First-principles data

Q: What does r²SCAN give for rhombohedral LaY$_{2}$Cu$_{2}$Al$_{7}$ (R-3m, no. 166)?
A: The elastic stiffness constant C$_{11}$ is 174 GPa, the elastic stiffness constant C$_{12}$ is 43.4 GPa, the elastic stiffness constant C$_{13}$ is 54.7 GPa, the elastic stiffness constant C$_{33}$ is 173 GPa, the elastic stiffness constant C$_{44}$ is 79.4 GPa and the elastic stiffness constant C$_{14}$ is -3.7 GPa.

Q: What does r²SCAN give for orthorhombic Ti$_{2}$Rh$_{5}$Pt (Pbam, no. 55)?
A: The ε″ (interband, 0.5 eV) is 30, the ε″ (interband, 0.75 eV) is 30, the ε″ (interband, 1 eV) is 45, the ε″ (interband, 1.25 eV) is 40, the ε″ (interband, 1.5 eV) is 41 and the ε″ (interband, 2 eV) is 44.

Q: What does r²SCAN give for ZnAl8 (I4/mmm)?
A: The PDOS(E$_{F}$) of zinc 3d orbitals per eV per atom of Zn is 0.018 and the PDOS(E$_{F}$) of aluminum 3p orbitals per eV per atom of Al is 0.23.

Q: What does r2SCAN+rVV10 give for In2Sn3Br8 (C2/m)?
A: The calculated lowest direct bandgap including spin-orbit interaction is 1.76 eV.

Task: estimate the r2SCAN+rVV10 result for orthorhombic Ta$_{3}$WTe$_{2}$S$_{6}$ (Imm2, no. 44).
Answer: mean Bader charge on tantalum atoms 1.63 e, mean Bader charge on tungsten atoms 1.46 e, mean Bader charge on tellurium atoms -0.40 e and mean Bader charge on sulfur atoms -0.92 e

Q: What does r²SCAN give for Fe3Pt4Cu (P4/mmm)?
A: The elastic stiffness constant C$_{11}$ is 361 GPa, the elastic stiffness constant C$_{12}$ is 108 GPa, the elastic stiffness constant C$_{13}$ is 180 GPa, the elastic stiffness constant C$_{33}$ is 288 GPa, the elastic stiffness constant C$_{44}$ is 103 GPa and the elastic stiffness constant C$_{66}$ is 50.7 GPa.

Task: estimate the r²SCAN result for hexagonal Y$_{3}$RhIn$_{2}$Al$_{3}$ (P-62m, no. 189).
Answer: volume-normalised absorption cross-section of a small spherical particle in water over 400–700 nm 14 μm²/μm³ and volume-normalised absorption cross-section of a small spherical particle in water over 700–1350 nm 5.8 μm²/μm³

Q: What does r²SCAN give for tetragonal Y$_{2}$Ir$_{3}$CuGe$_{4}$ (P-4m2, no. 115)?
A: The 450 nm reflectance is 37 %, the 550 nm reflectance is 46 %, the 633 nm reflectance is 57 % and the 650 nm reflectance is 60 %.

Task: estimate the r2SCAN+rVV10 result for triclinic C$_{22}$H$_{24}$Cd$_{2}$N$_{10}$O$_{12}$S$_{2}$ (P-1, no. 2).
Answer: density of states effective mass for electrons 18 m₀, effective density of states in the conduction band at 300 K 1.9e+21 per cm³, energy separation to the next conduction band 0.36 eV, hole effective mass m$_{h}$* 39 m₀, hole DOS effective mass 13 m₀ and valence-band effective DOS at 300 K 1.2e+21 per cm³

Task: estimate the r²SCAN result for monoclinic CuNiSe$_{4}$ (P2$_{1}$/c, no. 14).
Answer: largest local spin moment inside an integration sphere 1.11 Bohr magnetons, mean spin splitting ⟨ΔE$_{s}$⟩ of the filled bands (topmost 1 eV) 0.064 eV, avg. spin splitting (CBM to CBM + 1 eV) 0.055 eV and energy change from the most favourable altermagnetic order to the most favourable competing order 31 meV per magnetic atom

Task: estimate the r²SCAN result for rhombohedral Mg$_{3}$TaRh$_{4}$ (R-3m, no. 166).
Answer: ρλ along the worst axis 23.5 ×10⁻¹⁶ Ω m²

Q: What does r²SCAN give for orthorhombic CaScZr$_{2}$N$_{4}$ (Imma, no. 74)?
A: The bare intraband plasma frequency ħω_p is 4.68 eV, the lowest of the three principal unscreened plasma energies is 4.49 eV, the lowest plasmon energy is 1.72 eV, the width of the transparency window above the plasmon is 0.84 eV, the percentage of solar radiation absorbed by an opaque slab is 54 % and the VLT (10 nm film) is 90 %.

Task: estimate the r²SCAN result for monoclinic Tm$_{4}$Ni$_{2}$InGe$_{4}$ (C2/m, no. 12).
Answer: In 5p orbital occupancy per atom 2.1, band center ε_5p − E$_{F}$ of occupied In states -3.24 eV, Ge 4s orbital occupancy per atom 1.3, band center ε_4s − E$_{F}$ of occupied Ge states -9.12 eV, Ge 4p orbital occupancy per atom 3.1 and band center ε_4p − E$_{F}$ of occupied Ge states -3.14 eV

Task: estimate the r2SCAN shifted to the HSE06 gap result for VFeCoBe (F-43m).
Answer: n(0) 5.57, ε$_{inf}$ 31.0, 589 nm refractive index 6.54, energy at which direct absorption first reaches 1 per micrometre 1.21 eV, calculated energy difference ΔE (absorption onset minus band gap) 0.00 eV and energy at which direct absorption first reaches 10 per micrometre 1.30 eV

Q: What does r²SCAN give for hexagonal Sc$_{3}$AuAl$_{3}$Si$_{2}$ (P-62m, no. 189)?
A: The average imaginary part of the interband relative permittivity (800–2500 nm) is 28.

Task: estimate the r²SCAN result for monoclinic La$_{3}$Au$_{4}$Zn$_{2}$ (C2/m, no. 12).
Answer: volume-normalised absorption cross-section of a small spherical particle in water over 400–700 nm 31 μm²/μm³ and volume-normalised absorption cross-section of a small spherical particle in water over 700–1350 nm 4.1 μm²/μm³